CuInY (space group P-62m); r2SCAN; energy released on reaction with solid magnesium 0.17 eV per Mg atom; first-step magnesium uptake by weight of starting material 6.8 %
X2-Y2SiO5 (space group C2/c); r2SCAN; energy released on reaction with solid magnesium 1.00 eV per Mg atom; first-step magnesium uptake by weight of starting material 17.0 %
Nd2PtSi3 (space group Fmmm), species: Mg, start: crystal; PBEsol; energy released on reaction with solid magnesium 0.02 eV per Mg atom; first-step magnesium uptake by weight of starting material 23.5 %
BOSc2 (space group P-3m1); r2SCAN (remark: the crystal is unstable); energy released on reaction with solid magnesium 0.34 eV per Mg atom